Simulation summary

Within optB86b-vdW on r2SCAN geometries, dissolved Zn in TiB2 in P6/mmm (rich limits set by the pure elements or spontaneous vacancies, ignoring other compounds) (remark: the same calculation in r2SCAN missed its lab check; may not be converged with the cell's size; this route is in doubt) is found to have an equilibrium Ea for Ti-vacancy-assisted diffusion from the ground-state site, Ti-rich of 12.88 eV and a Q (V_Ti mechanism, equilibrium, B-rich, from the most stable site) of 7.07 eV.